DFT results

Cd3Pb2SiCl18, sheet by PBEsol → EA 6.12 eV